LaBi3O4Br4 (#38)
functional: r2SCAN+rVV10
E_exf per unit area: 20.6 meV/Å²
E_exf: 54 meV/atom
vacuum level shift ΔE_vac across the layer: 0.34 eV

CaZnSn (P63mc), (10-12) surface, ending in half a plane of Zn over Sn
functional: DFT-r2SCAN
work function: 3.99 eV

Ba2SrSb2(100) slab (#14), Sr termination above Sb
functional: r2SCAN+rVV10
occupied surface-state energy referenced to the valence band top: 0.16 eV
half the trace of the surface stress tensor (tensile positive): 0.3 N/m

Mg2ScNbO6 (R3), (11-20) surface, ending in O over O and O, from the bulk band edges
functional: DFT-HSE06
E_vac − E_CBM: 2.70 eV

Ru2Ge3(100) slab (#60), Ge termination above 2 Ru
functional: DFT-r2SCAN
work function: 4.69 eV

Nb2Co7 (Fmmm), (111) surface, ending in half a plane of Co over Nb
functional: DFT-r2SCAN
work function: 3.80 eV

CuV3O8(010) slab (#2), VO termination above O, from the bulk band edges
functional: DFT-r2SCAN
E_vac − E_CBM: 5.93 eV

C (#227), P_C-Be_C pair
functional: DFT-r2SCAN
binding energy E_b (Be_C^{0} + P_C^{+} -> (Be_C–P_C)^{+}, positive means attraction): 1.52 eV
binding energy E_b (Be_C^{-} + P_C^{+} -> (Be_C–P_C)^{0}, positive means attraction): 1.50 eV
binding energy E_b (Be_C^{2-} + P_C^{+} -> (Be_C–P_C)^{-}, positive means attraction): 1.93 eV

VCo2Ni(0001) slab (#166), 3 Co termination above V
functional: DFT-r2SCAN
work function: 4.88 eV

monoclinic HfO2, Cu_i-Si_Hf pair
functional: DFT-HSE06
binding energy E_b (Si_Hf^{+} + Cu_i^{2+} -> (Si_Hf–Cu_i)^{3+}, positive means attraction): 1.16 eV
binding energy E_b (Si_Hf^{0} + Cu_i^{2+} -> (Si_Hf–Cu_i)^{2+}, positive means attraction): 1.21 eV
binding energy E_b (Si_Hf^{0} + Cu_i^{+} -> (Si_Hf–Cu_i)^{+}, positive means attraction): 1.08 eV
binding energy E_b (Si_Hf^{-} + Cu_i^{+} -> (Si_Hf–Cu_i)^{0}, positive means attraction): 1.66 eV

RbYS2(10-11) slab (#166), a half-occupied layer of Rb termination above S, from the bulk band edges
functional: r2SCAN+rVV10
E_vac − E_CBM: 1.90 eV

TmPtSb (#216), Ge_Sb, defect formation energy minimized over growth conditions
functional: r2SCAN with HSE06 band edges
defect formation energy of the 0 charge state for E_F at the valence band edge: 0.35 eV
defect formation energy of the -1 charge state for E_F at the valence band edge: 0.37 eV

SrCa4P8 (#12), N_P, Wyckoff site 8j, x = 0.22, y = 0.35, z = 0.73, optimal growth conditions for forming the defect
functional: r2SCAN with HSE06 band edges
midgap formation energy: 1.19 eV

Ta2Si (#140), isolated Au impurity
functional: DFT-r2SCAN
remark: it replaces Si
enthalpy of solution at saturation: 0.83 eV
volume change: 6.8 Å³ per solute atom

PdSSe (#61), random solid solution
functional: r2SCAN+rVV10
mean nearest-neighbor Pd–S bond distance: 2.34 angstrom
mean nearest-neighbor Pd–Se bond distance: 2.44 angstrom
average S–S nearest-neighbor distance: 2.11 angstrom
mean nearest-neighbor S–Se bond distance: 2.25 angstrom
average Se–Se nearest-neighbor distance: 2.37 angstrom

SnTeSe4 (#12)
functional: r2SCAN+rVV10
E_exf per unit area: 18.3 meV/Å²
E_exf: 80 meV/atom
IE (monolayer): 5.71 eV